Calculated properties

the gas-phase reaction SnBr4 + H2O → SnBr3(OH) + HBr was studied in transition-state theory on PBE0-D3(BJ) (remark: not checked against measurements; the saddle lies below the separated products; the barrier from the reactants' complex may be much higher), where its log10 of the rate per molecule in s⁻¹ under 100 Pa of the co-reactant (200 °C) equals -4.8, its log10 of the rate per molecule in s⁻¹ under 100 Pa of the co-reactant (300 °C) equals -3.3 and its log10 of the rate per molecule in s⁻¹ under 100 Pa of the co-reactant (400 °C) equals -2.3.
Within transition-state theory on ωB97M-V//PBE0-D3(BJ), the gas-phase reaction La(iPr-amd)3 + H2O → La(OH)(iPr-amd)2 + HiPr-amd (iPr-amd: N,N'-diisopropylacetamidinato) (remark: not checked against measurements; the saddle lies below the separated products; the reactants first form a complex; the barrier from the reactants' complex may be much higher) is found to have a log10 of the rate per molecule in s⁻¹ under 100 Pa of the co-reactant (300 °C) of 6.9 and a log10 of the rate per molecule in s⁻¹ under 100 Pa of the co-reactant (400 °C) of 6.1.
the gas-phase reaction IrH(PF3)4 + NH3 → Ir(NH2)(PF3)4 + H2 was studied in transition-state theory on r2SCAN-D4//PBE0-D3(BJ) (remark: not checked against measurements; a lower saddle may have been missed; the barrier from the reactants' complex may be much higher), where its log10 of the rate per molecule in s⁻¹ under 100 Pa of the co-reactant (200 °C) equals -31.2, its log10 of the rate per molecule in s⁻¹ under 100 Pa of the co-reactant (300 °C) equals -25.0 and its log10 of the rate per molecule in s⁻¹ under 100 Pa of the co-reactant (400 °C) equals -20.6.
Within transition-state theory on PBE0-D3(BJ), the gas-phase reaction Nb(NEtMe)5 + H2O → Nb(NEtMe)4(OH) + HNEtMe (remark: not checked against measurements; the reactants first form a complex; the barrier from the reactants' complex may be much higher) is found to have a log10 of the rate per molecule in s⁻¹ under 100 Pa of the co-reactant (200 °C) of 1.6, a log10 of the rate per molecule in s⁻¹ under 100 Pa of the co-reactant (300 °C) of 1.6 and a log10 of the rate per molecule in s⁻¹ under 100 Pa of the co-reactant (400 °C) of 1.7.
Within transition-state theory on PBE0-D3(BJ), the gas-phase reaction Si(NCO)4 + NH3 → Si(NCO)3(NH2) + HNCO (remark: not checked against measurements; the barrier from the reactants' complex may be much higher) is found to have a log10 of the rate per molecule in s⁻¹ under 100 Pa of the co-reactant (200 °C) of -9.1, a log10 of the rate per molecule in s⁻¹ under 100 Pa of the co-reactant (300 °C) of -7.2 and a log10 of the rate per molecule in s⁻¹ under 100 Pa of the co-reactant (400 °C) of -5.9.
the gas-phase reaction TiCp(NMe2)3 + HF → TiF(NMe2)3 + CpH was studied in transition-state theory on r2SCAN-D4//PBE0-D3(BJ) (remark: not checked against measurements; the barrier from the reactants' complex may be much higher), where its log10 of the rate per molecule in s⁻¹ under 100 Pa of the co-reactant (200 °C) equals 0.1, its log10 of the rate per molecule in s⁻¹ under 100 Pa of the co-reactant (300 °C) equals 0.5 and its log10 of the rate per molecule in s⁻¹ under 100 Pa of the co-reactant (400 °C) equals 0.8.
Within transition-state theory on ωB97M-V//PBE0-D3(BJ), the gas-phase reaction Rh(iPr-amd)(CO)2 + H2 → RhH(CO)2 + HiPr-amd (iPr-amd: N,N'-diisopropylacetamidinato) (remark: not checked against measurements; the saddle lies below the separated products; unsure, as CCSD(T) disagrees; oxidative addition wasn't searched) is found to have a log10 of the rate per molecule in s⁻¹ under 100 Pa of the co-reactant (200 °C) of -6.0, a log10 of the rate per molecule in s⁻¹ under 100 Pa of the co-reactant (300 °C) of -4.3 and a log10 of the rate per molecule in s⁻¹ under 100 Pa of the co-reactant (400 °C) of -3.1.
Within transition-state theory on ωB97M(2)//PBE0-D3(BJ), the gas-phase reaction Sn(OMe)4 + HF → SnF(OMe)3 + MeOH (remark: not checked against measurements; the saddle lies below the separated products; the reactants first form a complex; the barrier from the reactants' complex may be much higher) is found to have a log10 of the rate per molecule in s⁻¹ under 100 Pa of the co-reactant (200 °C) of 6.1, a log10 of the rate per molecule in s⁻¹ under 100 Pa of the co-reactant (300 °C) of 5.5 and a log10 of the rate per molecule in s⁻¹ under 100 Pa of the co-reactant (400 °C) of 5.1.